First-principles data

IrRuSr₄O₈ in #12 by r²SCAN => net magnetization 0.22 μB per atom